amorphous phase of In-Ga-Zn-O with 5:1:6 cation stoichiometry, O atom (bonded to 2 In and 2 Zn; 2.98 Å from the defect) at an O vacancy holding one H (charge +1; as H on metal; the missing O was bonded to 1 In and 2 Zn; nearest metals Zn at 1.9 Å, Zn at 2.0 Å, In at 2.3 Å, Zn at 2.8 Å and Zn at 3.1 Å) / HSE06 on r2SCAN geometries (remark: such values missed their lab check; a learned potential made the glass; includes a lasting rearrangement of the glass) / quadrupole coupling C_Q of ¹⁷O 2.63 MHz
amorphous gallium zinc oxide with an atomic Ga:Zn ratio of 5:1, O atom (bonded to 3 Ga; 2.92 Å from the defect) at an O vacancy holding one H (charge +1; as H on metal; the missing O was bonded to 2 Ga and 1 Zn; nearest metals Ga at 1.6 Å, Zn at 2.3 Å, Ga at 2.8 Å, Ga at 2.8 Å and Ga at 3.2 Å) / LAK on r2SCAN geometries (remark: such values missed their lab check; a learned potential made the glass) / quadrupole coupling C_Q of ¹⁷O 5.42 MHz
amorphous phase of In-Ga-Zn-O with 3:2:1 cation stoichiometry, O atom (bonded to 2 Ga and 2 Zn at 1.84 to 2.18 Å), defect-free, melt-quenched sample 7 / HSE06 on r2SCAN geometries (remark: such values missed their lab check; a learned potential made the glass) / quadrupole coupling C_Q of ¹⁷O 3.28 MHz
amorphous In-Ga-Zn oxide (In:Ga:Zn = 2:3:1), O atom (bonded to 1 In, 1 Ga and 1 Zn; 3.17 Å from the defect) at an O vacancy (charge 0; the missing O was bonded to 2 In and 2 Ga; nearest metals Ga at 1.7 Å, In at 1.9 Å, Ga at 2.6 Å, In at 2.7 Å and Ga at 3.6 Å) / LAK on r2SCAN geometries (remark: such values missed their lab check; a learned potential made the glass) / quadrupole coupling C_Q of ¹⁷O 5.28 MHz
amorphous gallium zinc oxide with an atomic Ga:Zn ratio of 1:1, O atom (bonded to 2 Ga and 1 Zn at 1.81 to 1.95 Å), defect-free, melt-quenched sample 5 / HSE06 on r2SCAN geometries (remark: such values missed their lab check; a learned potential made the glass) / quadrupole coupling C_Q of ¹⁷O 4.85 MHz
In2O3 with an amorphous structure, O atom (bonded to 3 In at 2.04 to 2.11 Å) (the higher in coupling of 2 such), defect-free, melt-quenched sample 7 / r2SCAN (remark: such values missed their lab check; a learned potential made the glass) / quadrupole coupling C_Q of ¹⁷O 6.21 MHz / field-gradient asymmetry η 0.35
amorphous phase of In-Ga-Zn-O with 1:4:1 cation stoichiometry, O atom (bonded to 1 In and 2 Ga; 3.37 Å from the defect) at interstitial H (charge -1; as a hydroxyl; nearest metals Zn at 2.4 Å, Ga at 2.5 Å, Zn at 2.6 Å, Ga at 2.6 Å and In at 3.1 Å) / LAK on r2SCAN geometries (remark: such values missed their lab check; a learned potential made the glass; metals trap two of the electrons, and in HSE06 such forms are almost never as stable as charge +1; includes a lasting rearrangement of the glass) / quadrupole coupling C_Q of ¹⁷O 5.04 MHz
amorphous indium zinc oxide with an atomic In:Zn ratio of 2:1, O atom (bonded to 1 In and 3 Zn; 2.75 Å from the defect) at interstitial H (charge -1; as a hydroxyl; nearest metals In at 2.5 Å, Zn at 2.5 Å, In at 2.6 Å, In at 2.7 Å and In at 3.0 Å) / r2SCAN (remark: such values missed their lab check; a learned potential made the glass; it may ionize in a larger cell; metals trap two of the electrons, and in HSE06 such forms are almost never as stable as charge +1) / quadrupole coupling C_Q of ¹⁷O 2.68 MHz / field-gradient asymmetry η 0.72
amorphous indium gallium oxide with an atomic In:Ga ratio of 2:1, O atom (bonded to 3 In; 2.59 Å from the defect) at an O vacancy with one H 4.1 Å away (charge -1; as H on metal; the missing O was bonded to 1 In and 2 Ga; the metals nearest to the vacant site are In at 1.6 Å, In at 1.6 Å, In at 2.9 Å, In at 3.2 Å and Ga at 3.5 Å) / r2SCAN (remark: such values missed their lab check; a learned potential made the glass; metals trap two of the electrons, and in HSE06 such forms are almost never as stable as charge +1) / quadrupole coupling C_Q of ¹⁷O 6.17 MHz / field-gradient asymmetry η 0.08
amorphous phase of In-Ga-Zn-O with 1:2:1 cation stoichiometry, O atom (bonded to 1 In, 2 Ga and 1 Zn; 3.51 Å from the defect) at an O vacancy holding one H (charge +1; as H on metal; the missing O was bonded to 1 In and 2 Zn; nearest metals Zn at 1.9 Å, In at 1.9 Å, Zn at 1.9 Å, Ga at 3.5 Å and Ga at 3.7 Å) / HSE06 on r2SCAN geometries (remark: such values missed their lab check; a learned potential made the glass; includes a lasting rearrangement of the glass) / quadrupole coupling C_Q of ¹⁷O -2.21 MHz
amorphous indium gallium oxide with an atomic In:Ga ratio of 1:1, O atom (bonded to 2 In and 1 Ga; 3.93 Å from the defect) at an O vacancy holding two H (charge +2; as one H on metal and a hydroxyl; the missing O was bonded to 3 Ga; nearest metals Ga at 1.9 Å, Ga at 2.0 Å, Ga at 2.4 Å, In at 3.3 Å and Ga at 3.3 Å) / LAK on r2SCAN geometries (remark: such values missed their lab check; a learned potential made the glass) / quadrupole coupling C_Q of ¹⁷O 5.45 MHz
amorphous indium gallium oxide with an atomic In:Ga ratio of 3:1, O atom (bonded to 2 In and 1 Ga; 2.79 Å from the defect) at interstitial H (charge -1; as H on metal; nearest metals Ga at 1.6 Å, In at 2.4 Å, In at 3.1 Å, In at 3.3 Å and Ga at 3.6 Å) / r2SCAN (remark: such values missed their lab check; a learned potential made the glass; usually not the lowest form at this charge; includes a lasting rearrangement of the glass) / quadrupole coupling C_Q of ¹⁷O 5.66 MHz / field-gradient asymmetry η 0.32
amorphous Ga-Zn oxide (Ga:Zn = 2:1), O atom (neighbours Ga at 1.87 Å (which has 4 O), Ga at 1.87 Å (4 O), Zn at 1.92 Å (4 O); 3.9 Å from the defect) at an O vacancy (charge 0; the missing O was bonded to 3 Ga; nearest metals Ga at 1.4 Å, Ga at 2.2 Å, Ga at 2.8 Å, Zn at 3.3 Å and Ga at 3.3 Å) / LAK on r2SCAN geometries (remark: such values missed their lab check; a learned potential made the glass) / quadrupole coupling C_Q of ¹⁷O 6.71 MHz / field-gradient asymmetry η 0.36
amorphous phase of In-Ga-Zn-O with 1:1:4 cation stoichiometry, O atom (bonded to 2 Ga and 1 Zn; 1.82 Å from the defect) at interstitial H (charge -1; as a hydroxyl; nearest metals Ga at 2.4 Å, Ga at 2.6 Å, Ga at 2.6 Å, Zn at 2.7 Å and Zn at 2.8 Å) / HSE06 on r2SCAN geometries (remark: such values missed their lab check; a learned potential made the glass; it may ionize in a larger cell; metals trap two of the electrons, and in HSE06 such forms are almost never as stable as charge +1; includes a lasting rearrangement of the glass) / quadrupole coupling C_Q of ¹⁷O 4.80 MHz
amorphous phase of In-Ga-Zn-O with 4:2:3 cation stoichiometry, O atom (bonded to 1 In and 2 Ga; 2.74 Å from the defect) at an O vacancy with one H 2.2 Å away (charge -1; as H on metal; the missing O was bonded to 2 In and 2 Ga; the metals nearest to the vacant site are In at 1.5 Å, Zn at 1.7 Å, In at 2.3 Å, Ga at 2.8 Å and Ga at 3.7 Å) / r2SCAN (remark: such values missed their lab check; a learned potential made the glass; metals trap two of the electrons, and in HSE06 such forms are almost never as stable as charge +1) / quadrupole coupling C_Q of ¹⁷O 5.28 MHz / field-gradient asymmetry η 0.43
amorphous phase of In-Ga-Zn-O with 5:1:3 cation stoichiometry, O atom (bonded to 3 In and 1 Zn; 2.51 Å from the defect) at an O vacancy holding one H (charge +1; as H on metal; the missing O was bonded to 3 In and 1 Zn; nearest metals Zn at 1.9 Å, In at 2.1 Å, In at 2.2 Å, In at 2.8 Å and Zn at 3.0 Å) / r2SCAN (remark: such values missed their lab check; a learned potential made the glass) / quadrupole coupling C_Q of ¹⁷O -2.46 MHz / field-gradient asymmetry η 0.58
amorphous indium gallium oxide with an atomic In:Ga ratio of 1:5, O atom (bonded to 3 Ga at 1.89 to 1.95 Å), defect-free, melt-quenched sample 5 / HSE06 on r2SCAN geometries (remark: such values missed their lab check; a learned potential made the glass) / quadrupole coupling C_Q of ¹⁷O 6.63 MHz
amorphous indium gallium oxide with an atomic In:Ga ratio of 1:2, O atom (bonded to 2 In and 2 Ga at 1.82 to 2.29 Å), defect-free, melt-quenched sample 6 / HSE06 on r2SCAN geometries (remark: such values missed their lab check; a learned potential made the glass) / quadrupole coupling C_Q of ¹⁷O -2.52 MHz
amorphous indium zinc oxide with an atomic In:Zn ratio of 1:2, O atom (bonded to 1 In and 3 Zn; 3.08 Å from the defect) at an O vacancy with one H 3.9 Å away (charge -1; as H on metal; the missing O was bonded to 1 In and 3 Zn; the metals nearest to the vacant site are In at 1.7 Å, Zn at 1.8 Å, In at 2.4 Å, In at 2.5 Å and Zn at 3.2 Å) / HSE06 on r2SCAN geometries (remark: such values missed their lab check; a learned potential made the glass; it may ionize in a larger cell; metals trap two of the electrons, and in HSE06 such forms are almost never as stable as charge +1; includes a lasting rearrangement of the glass) / quadrupole coupling C_Q of ¹⁷O 2.44 MHz
InGaZnO4 with an amorphous structure, O atom (bonded to 1 In and 2 Ga; 3.47 Å from the defect) at an O vacancy holding one H (charge -1; as H on metal; the missing O was bonded to 1 In, 2 Ga and 1 Zn; nearest metals Ga at 1.5 Å, Zn at 1.7 Å, In at 2.4 Å, Ga at 2.5 Å and Ga at 2.9 Å) / r2SCAN (remark: such values missed their lab check; a learned potential made the glass; it may ionize in a larger cell; metals trap two of the electrons, and in HSE06 such forms are almost never as stable as charge +1) / quadrupole coupling C_Q of ¹⁷O 4.42 MHz / field-gradient asymmetry η 0.49
amorphous In-Ga-Zn oxide (In:Ga:Zn = 1:3:2), O atom (bonded to 2 In and 1 Ga at 1.83 to 2.15 Å), defect-free, quenched sample 6 / r2SCAN (remark: such values missed their lab check; a learned potential made the glass) / quadrupole coupling C_Q of ¹⁷O 6.53 MHz / field-gradient asymmetry η 0.42
amorphous phase of In-Ga-Zn-O with 4:1:1 cation stoichiometry, O atom (bonded to 3 In and 1 Zn; 2.71 Å from the defect) at an O vacancy with one H 2.9 Å away (charge -1; as H on metal; the missing O was bonded to 3 In and 1 Zn; the metals nearest to the vacant site are In at 1.9 Å, In at 2.1 Å, Zn at 2.2 Å, In at 2.2 Å and In at 3.6 Å) / r2SCAN (remark: such values missed their lab check; a learned potential made the glass; it may ionize in a larger cell; metals trap two of the electrons, and in HSE06 such forms are almost never as stable as charge +1) / quadrupole coupling C_Q of ¹⁷O 4.22 MHz / field-gradient asymmetry η 0.79
amorphous indium zinc oxide with an atomic In:Zn ratio of 1:5, O atom (bonded to 4 Zn; 2.89 Å from the defect) at an O vacancy with one H 3.5 Å away (charge -1; as H on metal; the missing O was bonded to 1 In and 3 Zn; the metals nearest to the vacant site are In at 1.6 Å, Zn at 1.9 Å, Zn at 2.6 Å, Zn at 2.6 Å and Zn at 3.0 Å) / LAK on r2SCAN geometries (remark: such values missed their lab check; a learned potential made the glass; metals trap two of the electrons, and in HSE06 such forms are almost never as stable as charge +1; includes a lasting rearrangement of the glass) / quadrupole coupling C_Q of ¹⁷O -2.19 MHz
amorphous phase of In-Ga-Zn-O with 1:3:6 cation stoichiometry, O atom (bonded to 1 Ga and 3 Zn; 3.29 Å from the defect) at an O vacancy holding one H (charge -1; as H on metal; the missing O was bonded to 1 Ga and 3 Zn; nearest metals Zn at 1.9 Å, Zn at 2.0 Å, Ga at 2.1 Å, Zn at 2.7 Å and Ga at 2.8 Å) / HSE06 on r2SCAN geometries (remark: such values missed their lab check; a learned potential made the glass; metals trap two of the electrons, and in HSE06 such forms are almost never as stable as charge +1) / quadrupole coupling C_Q of ¹⁷O 2.45 MHz